First-principles data

Ti-Co-Cu compound Ti3Co4Cu in R-3m, No. 166
functional: r²SCAN
average atomic basin volume of titanium from Bader analysis: 9.4 Å^3
average atomic basin volume of cobalt from Bader analysis: 14.8 Å^3
average atomic basin volume of copper from Bader analysis: 12.7 Å^3

calcium aluminum germanide (Ca10Al6Ge9) in R-3m, No. 166
functional: r²SCAN
3p orbital population per Al atom (occupied states): 2.2
aluminum 3p band centre (filled states only, valence band top at zero): -4.11 eV
4s orbital population per Ge atom (occupied states): 1.5
germanium 4s band centre (filled states only, valence band top at zero): -8.48 eV
4p orbital population per Ge atom (occupied states): 3.8
germanium 4p band centre (filled states only, valence band top at zero): -2.28 eV

Hf-Rh-Ir compound Hf3Rh2Ir in P-3m1, No. 164
functional: r²SCAN
average atomic basin volume of hafnium from Bader analysis: 13.0 Å^3
average atomic basin volume of rhodium from Bader analysis: 20.3 Å^3
average atomic basin volume of iridium from Bader analysis: 24.2 Å^3

strontium niobium oxide (SrNbO3) in P4/mbm, No. 127
functional: r²SCAN
minimum niobium–oxygen bond distance d_min: 2.02 Å
minimum strontium–oxygen bond distance d_min: 2.69 Å